DFT results

O* on strained Pd(111) (ε = -2.7%) was studied in r2SCAN (VASP), where its O chemisorption energy at 1/4 ML equals -1.23 eV and its change in work function at a coverage of 1/4 monolayer equals 0.46 eV. oxygen on a monolayer of Rh on Rh on Ru(0001) was studied in PET-MAD (a learned potential), where its O chemisorption energy at 1/4 ML equals -3.02 eV, its differential O chemisorption energy (1/4 → 1/2 ML) equals -2.51 eV, its differential O adsorption energy from 1/2 to 1 ML equals -1.44 eV and its frequency of the oxygen vibration normal to the surface at 1/4 ML coverage equals 505 cm⁻¹. the titanium (0001) surface with adsorbed O atoms was studied in the mean of r2SCAN and BEEF-vdW, where its O chemisorption energy at 1/4 ML equals -6.08 eV, its differential O chemisorption energy (1/4 → 1/2 ML) equals -5.76 eV, its differential O adsorption energy from 1/2 to 1 ML equals -4.96 eV, its change in work function at a coverage of 1/4 monolayer equals -0.19 eV, its frequency of the oxygen vibration normal to the surface at 1/4 ML coverage equals 461 cm⁻¹ and its energy to exchange the top two layers with adsorbed oxygen equals 0.00 eV atom⁻¹. the -4%-strained Ni/Co/Ru(0001) surface (one Ni layer) with adsorbed oxygen was studied in the mean of r2SCAN and BEEF-vdW, where its O chemisorption energy at 1/4 ML equals -2.28 eV, its differential O chemisorption energy (1/4 → 1/2 ML) equals -1.64 eV, its differential O adsorption energy from 1/2 to 1 ML equals -0.329 eV, its change in work function at a coverage of 1/4 monolayer equals 0.84 eV, its frequency of the oxygen vibration normal to the surface at 1/4 ML coverage equals 428 cm⁻¹ and its energy to exchange the top two layers with adsorbed oxygen equals -0.092 eV atom⁻¹. O* on strained Fe(110) (ε = +2%) was studied in PET-MAD (a learned potential), where its O chemisorption energy at 1/4 ML equals -4.91 eV, its differential O chemisorption energy (1/4 → 1/2 ML) equals -3.51 eV, its differential O adsorption energy from 1/2 to 1 ML equals -2.96 eV and its frequency of the oxygen vibration normal to the surface at 1/4 ML coverage equals 465 cm⁻¹. the -2%-strained Co/Ru/Os(0001) surface (one Co layer) with adsorbed oxygen was studied in r2SCAN (our DFT code, four layers), where its O chemisorption energy at 1/4 ML equals -3.19 eV, its differential O chemisorption energy (1/4 → 1/2 ML) equals -2.71 eV, its change in work function at a coverage of 1/4 monolayer equals 0.51 eV and its frequency of the oxygen vibration normal to the surface at 1/4 ML coverage equals 426 cm⁻¹. oxygen on a monolayer of Zn on Ir(111) at +3% strain was studied in the mean of r2SCAN and BEEF-vdW, where its O chemisorption energy at 1/4 ML equals -2.14 eV, its differential O chemisorption energy (1/4 → 1/2 ML) equals -1.67 eV, its differential O adsorption energy from 1/2 to 1 ML equals 0.234 eV, its change in work function at a coverage of 1/4 monolayer equals 0.65 eV, its frequency of the oxygen vibration normal to the surface at 1/4 ML coverage equals 405 cm⁻¹ and its energy to exchange the top two layers with adsorbed oxygen equals 0.46 eV atom⁻¹. Within the mean of r2SCAN and BEEF-vdW, an O adlayer on a monolayer V film on Pt(111) under an imposed strain of +4% is found to have an O chemisorption energy at 1/4 ML of -5.81 eV, a change in work function at a coverage of 1/4 monolayer of 0.11 eV and an energy to exchange the top two layers with adsorbed oxygen of 1.1 eV atom⁻¹.